Crystal, Symmetry, Case, Functional, Remark, Result
AgCu2, Cmcm, -, r2SCAN, -, calculated energy gap 0.00 eV
MgCoPtSi2, "C2/m, No. 12", 1/1 SL, PET-OMat-S (machine-learned potential), -, E_form -0.48 eV atom⁻¹
NiO, P42/mmc, -, PBEsol+DMFT, -, maximum long-time d-shell magnetic moment in the paramagnetic phase 1.804 μB; instantaneous d-shell moment (maximum over sites) 1.860 μB
ordered InSb0.25As0.5P0.25, "Cm, No. 8", 1/1 SL, WC, doubtful: it includes the strain energy of another functional's geometry, E_form -0.14 eV atom⁻¹
CdSnSe, Cmme, -, HSE06, -, DOS within ~0.4 eV of EF 0.173 states/eV per atom
W3Sn, Pm-3n, -, PBEsol, -, reflectivity at 589 nm 54.93 %; n at 589 nm 4.370; n at 193 nm 1.785; extinction coefficient κ (λ = 193 nm) 2.235
Co3Ni, "C2/m, No. 12", -, LAK, -, DOS within ~0.4 eV of EF 0.873 states/eV per atom; spin polarization P close to the Fermi level -72.54 %; maximum local spin moment 1.937 μB
ordered PbSn2S2Te0.5Se0.5, "Cm, No. 8", 1/1 SL, mBJ, -, calculated energy gap 1.25 eV
YbNiPtAs2, Cmme, 1 + 1 superlattice, PBEsol, "doubtful: the average over energy may be far from the value at the Fermi level itself, and can even change the other way", DOS within ~0.4 eV of EF 1.912 states/eV per atom
HfInN2, "P4/nmm, No. 129", 2/2 SL, r2SCAN, -, E_form -0.82 eV atom⁻¹
TiCl2I2, "Cmmm, No. 65", -, PET-OMat-S+D3(BJ) (machine-learned potential), -, mean atomic volume 29.1 Å^3/atom
ordered Zn0.5Cd0.5Se0.25Te0.75, "R3m, No. 160", 2/2 SL, Stillinger-Weber (force field), -, mean atomic volume 29.6 Å^3/atom
CrV2C, "Cmcm, No. 63", -, PBEsol, -, E_form -0.26 eV atom⁻¹
AgGa3As2Se2, "P-4m2, No. 115", -, r2SCAN, -, mean atomic volume 23.8 Å^3/atom
MnMoIr6, "P-6m2, No. 187", 1/1 SL, LDA, -, DOS within ~0.4 eV of EF 0.828 states/eV per atom; spin polarization P close to the Fermi level 35.72 %; maximum local spin moment 2.531 μB
ordered RbZnAs0.5P0.5, "P-6m2, No. 187", 1/1 SL, r2SCAN, -, directional harmonic mean hole mass ⟨1/mh*⟩⁻¹ 0.168 m0; Voigt–Reuss–Hill shear modulus 26.73 GPa; VRH Young's modulus 64.99 GPa; highest phonon frequency at q = 0 for the cell used in the calculation 287.4 cm^-1; νH 0.216; longitudinal wave speed cL in a polycrystal 4.212 km/s